* Ga-doped monoclinic Hf$_{0.5}$Zr$_{0.5}$O$_2$ (P21/c) with Ga on 12.5% of cation sites and charge-compensating vacancies on 3.12% of O sites, stress-free, one quasi-random Hf14Zr14Ga4O62 cell: r2SCAN+rVV10 average Bader charge of Ga 2.01 e, average Bader charge of Hf 2.72 e, average Bader charge of Zr 2.67 e, average Bader charge of O -1.35 e
* ZnO (wurtzite), Sr content 25% of cation sites, stress-free, one quasi-random Zn36Sr12O48 cell: HSE06 on r2SCAN+rVV10 geometries (remark: this method missed its lab check) calculated E$_g$ (counting any defect levels) 3.0 eV
* bare a-InGaZnO$_4$ surface, C atom (bonded to 3 H and C; one of 3 alike) of intact adsorbed dicobalt hexacarbonyl tert-butylacetylene, coverage 0.86 per nm²: r2SCAN ΔSCF on r2SCAN+rVV10 geometries (remark: not checked against measurements; one small patch, and a learned potential made the glass) core-level C 1s binding-energy shift (relative to C bonded to 3 H and C in gaseous CCTBA) -0.10 eV, initial-state part of the C 1s shift (relative to C bonded to 3 H and C in gaseous CCTBA) 0.56 eV, final-state (screening) part of the C 1s shift (relative to C bonded to 3 H and C in gaseous CCTBA) -0.66 eV
* aluminium nitride (AlN), C$_\text{N}$, net spin 1 μB at charge +4 and 0 μB at charge +3: DD-r2SCAN (remark: it has rearranged away from the named sites; one charge is never the lowest (negative U); a lower electronic state was found; an unsure charge correction) ΔQ (+4/+3) 2.62 amu^½ Å, maximum displacement of any atom between the q = +4 and q = +3 geometries 0.38 angstrom
* zinc-blende boron nitride, Va$_\text{N}$–Va$_\text{B}$ pair, charge -1, spin 1/2, about Cs symmetry, nucleus: B with 4 N at 1.52 to 1.59 Å, 1.52 Å from the atom with the most spin, mean of 2 alike: HSE06 hybrid DFT (remark: in a test radical the isotropic part was over 25% off the all-electron value) ¹¹B Fermi contact term A$_{iso}$ -17.6 MHz, ¹¹B anisotropic hyperfine constant b (A∥ = a + 2b) 2.97 MHz
* monoclinic hafnium dioxide [P2$_1$/c, #14], Ir$_\text{i}$, net spin 1 μB at charge 0 and 0 μB at charge -1, in a metastable form at charge -1: HISS (remark: one charge is never the lowest (negative U); the host also self-traps holes; such values missed their lab check) classical (Franck-Condon) emission energy for radiative hole capture at charge -1 3.39 eV, Franck-Condon photoionization energy for hole release from charge 0 6.28 eV
* N on O's site in amorphous In-Zn oxide (In:Zn = 2:1), at an O site originally bonded to Zn at 2.07 Å, Zn at 2.10 Å, In at 2.17 Å, In at 2.32 Å, Fermi level at the conduction band minimum, against ½N2 and ½O2: HSE06 hybrid DFT (remark: a learned potential made the glass; not checked against measurements, and a related check on crystals missed; one site in one model) formation energy at charge +1 5.09 eV, formation energy at charge -1 4.35 eV
* regular O site near the interface between amorphous InGa$_3$Zn$_2$O$_8$ and amorphous HfO$_2$ on top of it, 2.6 Å into the amorphous InGa3Zn2O8 from interface 2, total charge +1, reaction: O-H → H on another O, sought towards the channel's middle: HSE06 + transition-state theory with a kT/h prefactor (remark: one path at one site in one model; not checked against measurements) log₁₀ of the forward reaction rate (s⁻¹) including zero-point energy at 125 °C 7.2, log₁₀ of the forward reaction rate (s⁻¹) including zero-point energy at 400 °C 9.8
* rutile TiO2 with 2 La for Ti and 2 interstitial H in 8 formula units, lowest arrangement found, stress-free, space group P-1, the ideal rutile cell's axes a ≤ b: r2SCAN+rVV10 (remark: this method missed its lab check; the rutile cell is probably only metastable; the rutile cell is partly reconstructed; functionals disagree on whether it's polar; undoped rutile TiO2 comes out much too soft) soft-mode frequency (E ∥ a) 135 cm-1, frequency of the soft mode polarized along b 57 cm-1, soft-mode frequency (E ∥ c) 57 cm-1, soft-mode fraction of the ionic dielectric constant along a 0.36, relative weight of the soft mode in the phonon part of the permittivity (E ∥ b) 0.15, fractional soft-mode contribution to ε$_{ion}$ along c 0.32
* amorphous In-Ga-Zn oxide (In:Ga:Zn = 2:2:1), O atom (neighbours Ga at 1.82 Å (which has 4 O), Ga at 1.97 Å (4 O), In at 2.13 Å (6 O), Zn at 2.30 Å (5 O)), defect-free, quenched sample 4, 1 eV broadening, energy scale calibrated to ZnO's measured peak: LAK with a full core hole on r2SCAN geometries (remark: such values missed their lab check; a learned potential made the glass) oxygen K-edge XAS onset (0.25 Mb cross-section threshold) 532.60 eV, spectral centroid E$_c$ of the oxygen K-edge absorption in the range 528 to 548 eV 539.06 eV, O K-edge NEXAFS peak position (1st of 4) 534.5 eV, energy of the 2nd of 4 maxima in the oxygen K-edge X-ray absorption spectrum 539.5 eV, photon energy at the 3rd of 4 O K-edge absorption maxima 543.4 eV, position of the 4th of 4 absorption peaks at the O K edge 546.0 eV
* tetragonal (P42/nmc) HfO2 with N on 3.12% of the anion sites and F on 3.12% of the anion sites, stress-free, Hf32O60N2F2 cell: r2SCAN+rVV10 (remark: the tetragonal cell is distorted, and is tetragonal only on average) mean Born charge of hafnium 5.18 e, mean Born charge of oxygen -2.61 e, mean Born charge of nitrogen -3.17 e, mean Born charge of fluorine -1.60 e
* gas-phase reaction Hf(iBu)4 → HfH(iBu)3 + Me2C=CH2: transition-state theory on ωB97M(2)//PBE0-D3(BJ) (remark: not checked against measurements; the saddle lies below the separated products) lg(k∞/s⁻¹) at T = 200 °C 1.5, lg(k∞/s⁻¹) at T = 300 °C 3.5, lg(k∞/s⁻¹) at T = 400 °C 5.0
* amorphous Si$_3$N$_4$ surface with 4.3 NH$_2$ nm⁻² and 4.3 NH nm⁻², reaction N-H* + SnCl4 → N-SnCl3* + HCl, 1.16 nm² cell, gas at 10 Pa: transition-state theory on optB88-vdW//r2SCAN+rVV10 (remark: not checked against measurements; its edge-sharing tetrahedra may be unusually reactive; one patch of a glass that a learned potential made; the slab has a lower form) Arrhenius desorption energy E$_{des}$ of the gaseous product, T = 250 °C 0.36 eV, log10(k$_{des}$/s⁻¹) of the gaseous product at 250 °C 11.3
* barium monosilicide (BaSi) [Cmcm, #63], r2SCAN structure, axes c < a < b: r2SCAN+SOC (ρ₀λ)_a, constant mean free path 101 ×10⁻¹⁶ Ω m², ρ₀λ product along b (constant mean free path approximation) 148 ×10⁻¹⁶ Ω m², ρλ along the c axis at constant λ 40.8 ×10⁻¹⁶ Ω m², ρ·λ (constant-MFP model, with ρ taken as 3/Tr σ) 73.0 ×10⁻¹⁶ Ω m²
* gas-phase reaction Zn(allyl)2 → Zn(allyl) + allyl: PBE0-D3(BJ) (remark: not checked against measurements) enthalpy of bond dissociation at 298 K 213.6 kJ mol⁻¹, molar reaction entropy Δ_rS_m at 298 K and 1 bar 175 J/(mol K)
* P6₃mc phase of ZnO with 1.39% of its zinc atoms replaced by hafnium (5.9×10²⁰ cm⁻³), periodic array of neutral dopants, at the undoped r2SCAN lattice, no spin-orbit coupling: r2SCAN meta-GGA (remark: not checked against measurements) shift caused by doping in the lowest of the levels split from the top of the valence band -0.298 eV, weight of the lowest split VBM level in the spectral function 17 %, change in energy with doping of the next-to-lowest level arising from valence band edge splitting 0.055 eV, weight of the second-lowest split VBM level in the spectral function 75 %
* F-43m SiGe containing 7.3×10²⁰ cm⁻³ of Al_Si defects (3.12% of Si sites), ordered alloy, periodic array of neutral dopants, at the undoped r2SCAN lattice, no spin-orbit coupling: LAK on r2SCAN geometries (remark: not checked against measurements) L-valley offset from the conduction band edge in the undoped material 0.451 eV, dopant-induced change in the L-valley offset from the conduction band edge 0.020 eV
* the gas-phase dissociation AlH3(OH2) → AlH2(OH2) + H: r2SCAN-D4//ωB97X-D3(BJ) (remark: not checked against measurements) BDE at 0 K 3.54 eV
* LiMo$_6$S$_8$ [R-3, #148], r2SCAN structure: LAK + Boltzmann transport with a constant mean free path (remark: not checked against measurements) three-axis average of the transverse orbital MR at a field-mean free path product of 100 T nm 2.4 %, three-axis average of the transverse orbital MR at a field-mean free path product of 1000 T nm 52 %, longitudinal orbital MR ratio [ρ(B) − ρ(0)]/ρ(0) at Bℓ = 100 T nm, three-axis mean 1.6 %, longitudinal orbital MR ratio [ρ(B) − ρ(0)]/ρ(0) at Bℓ = 1000 T nm, three-axis mean 30 %
* gas-phase reaction Ta(vinyl)Cl4 → TaHCl4 + C2H2: CCSD(T)//PBE0-D3(BJ) (remark: not checked against measurements) reaction enthalpy at 298 K 167.8 kJ mol⁻¹
* the gas-phase ion-pair formation e⁻ + ZrMe3 → ZrMe2⁺ + CH3⁻ + e⁻: CCSD(T)//ωB97X-D3(BJ) (remark: not checked against measurements) thermochemical threshold E$_{th}$(0 K) 9.34 eV
* Si–H bond-breaking reaction of the model silicon cluster SiH(SiH$_3$)$_2$-H with water in the aqueous phase, 4 further explicit waters, in pure water, associative path: PBE0-D3(BJ)/SMD//B3LYP-D4 (remark: this method missed its lab check) ΔG of the reactant complex vs. separated reactants (25 °C) 24.5 kJ mol⁻¹, ΔG$_{IM}$ relative to the sum of the isolated reactants (adduct intermediate, T = 25 °C) 111.8 kJ mol⁻¹, ΔG(TS2) vs. separated reactants (Si-H breaks, 2 H transfers, 25 °C) 111.5 kJ mol⁻¹, free energy of the product complex with respect to the isolated reactants at 25 °C -20.5 kJ mol⁻¹
* Mo/o-Hf$_{0.5}$Zr$_{0.5}$O$_2$/Mo stack in short circuit ((001)-oriented Pca2_1 film, (110)-oriented metal), 6 cation planes thick, ordered alloy, bcc Mo strained to fit the film, abrupt single-domain model, polarization counted from cubic fluorite: PBEsol on r2SCAN+rVV10 geometries (remark: the same calculation in HSE06 missed its lab check; the film is so thin that its interfaces distort its middle) electron injection barrier at the electrode from which the polarization points away 1.31 eV, electron injection barrier at the electrode to which the polarization points 1.17 eV, hole barrier height for polarization directed away from the interface 2.75 eV, φ$_{Bp}$ at the interface where P points from the film into the electrode 2.89 eV
* non-crystalline In–Ga–Zn oxide with [In]:[Ga]:[Zn] = 1:3:2, Ga atom (neighbours O at 1.84, 1.85, 1.85 and 1.87 Å; nearest metal Ga at 2.96 Å), defect-free, quenched sample 7: r2SCAN meta-GGA (remark: not checked against measurements; a learned potential made the glass) initial-state contribution to the Ga 1s binding energy shift from the average over Ga atoms in the defect-free film 0.12 eV
* HfF$_4$(100) surface, reaction Hf* + 4 F* + 4 Al(CH3)3(g) → Hf vacancy + Hf(CH3)4(g) + 4 AlF(CH3)2(g) at a top Hf atom (originally bonded to 6 F), 1.52 nm² cell: ωB97M-V//r2SCAN+rVV10 (remark: r2SCAN+rVV10 missed its lab check on which materials etch) energy change of the overall reaction per etched atom 4.80 eV
* Ti$_2$Ag [I4/mmm, #139], r2SCAN structure: LAK Sharvin conductance per unit area through the (001) plane 0.581 ×10¹⁵ S/m², Sharvin conductance per unit area through the (100) plane 0.419 ×10¹⁵ S/m², Sharvin conductance per unit area through the (110) plane 0.441 ×10¹⁵ S/m², Sharvin conductance per unit area through the (101) plane 0.433 ×10¹⁵ S/m², Sharvin conductance per unit area through the (111) plane 0.456 ×10¹⁵ S/m²
* H_i defect in amorphous In-Zn oxide, cation ratio In:Zn = 1:2, charge +1, as a hydroxyl whose O is bonded to Zn at 1.95 Å, Zn at 1.97 Å, Zn at 2.03 Å, with the next O 1.52 Å from H: r2SCAN meta-GGA (remark: a learned potential made the glass; this method's wavenumbers just missed their lab check) harmonic wavenumber of the O–H stretching mode 2505 cm-1, O–H bond distance 1.028 angstrom, Bader charge of the hydrogen atom 0.63 e
* free pair of neutral copper and ruthenium atoms, lowest electronic state found, classical scattering by the repulsive part of the potential, Ru striking Cu at rest, by laboratory energy: scalar-relativistic r2SCAN (remark: not checked against measurements) nuclear stopping cross-section S$_n$(E) at E = 259 eV 480 eV Å², nuclear stopping cross-section S$_n$(E) at E = 777 eV 916 eV Å², nuclear stopping cross-section S$_n$(E) at E = 2591 eV 1710 eV Å², nuclear stopping cross-section S$_n$(E) at E = 7772 eV 2820 eV Å²
* substrate-free ZrO$_2$ film with a thickness of 6 cation layers, cut parallel to the (001) plane of the polar Pca21 crystal, polar axis c, with 1 × (O replaced by NH) on each face per 27 Å² cell, faces named by its polarization as cut: r2SCAN+rVV10 (remark: not checked against measurements; the film left that phase as it relaxed, and what it became depends on the search; sensitive to the arrangement of H; the k-mesh can miss a band edge) ionisation energy of the positively polarised face 5.52 eV, ionization potential of the negatively polarized surface 5.52 eV, E$_{vac}$ − E$_{CBM}$ at the positive polar face 2.43 eV, electron affinity (EA) on the face with negative polarisation charge 2.43 eV, calculated E$_g$ (counting any surface states) 3.1 eV
* gaseous TiCp(OH)2, name: (cyclopentadienyl)dihydroxotitanium: r2SCAN-D4//ωB97X-D3(BJ) (remark: not checked against measurements) VIE 6.68 eV, adiabatic ionisation potential (AIP) 6.58 eV
* ZrSi2 [Cmcm], Zr vacancy: RPBE (remark: the same calculation in r2SCAN missed its lab check on diffusion in compounds) effective E$_f$ of the defect in stoichiometric material at 300 °C 1.02 eV
* layered hexagonal (held flat) AlN with Zn on 8.33% of the cation sites and Ta on 4.17% of the cation sites, stress-free, one quasi-random Al42Zn4Ta2N48 cell: DFT (PBEsol) (remark: not checked against measurements) lattice parameter a 3.324 angstrom, c 4.209 angstrom